r2SCAN gives orthorhombic Ir2TaZr in Amm2, #38 an elastic modulus c44 of 22.1 GPa, an elastic modulus c55 of 104 GPa and an elastic modulus c66 of 124 GPa.
r2SCAN predicts that double perovskite BiNdO6Sr2 has an elastic modulus c11 of 191 GPa, an elastic modulus c12 of 101 GPa, an elastic modulus c13 of 72.7 GPa, an elastic modulus c22 of 212 GPa, an elastic modulus c23 of 69.5 GPa and an elastic modulus c33 of 214 GPa.
r2SCAN predicts that orthorhombic As2LaNi in Cmcm, #63 has an elastic modulus c11 of 154 GPa, an elastic modulus c12 of 80.2 GPa, an elastic modulus c13 of 71.9 GPa, an elastic modulus c22 of 185 GPa, an elastic modulus c23 of 60.8 GPa and an elastic modulus c33 of 133 GPa.
r2SCAN+rVV10 predicts that Fr2PbBr2Cl2 in I4/mmm has an elastic modulus c11 of 45.2 GPa, an elastic modulus c12 of 7.0 GPa, an elastic modulus c13 of 8.1 GPa, an elastic modulus c33 of 35.3 GPa, an elastic modulus c44 of 2.5 GPa and an elastic modulus c66 of 5.8 GPa.